Computed values

Formula  Space group  Method  Computed widest DOS gap near the Fermi level E$_F$ [eV]  Computed occupied-unoccupied gap [eV]
ordered ZnS$_{0.5}$Se$_{0.25}$Te$_{0.25}$  I$\bar{4}$  r²SCAN+rVV10  2.017  2.017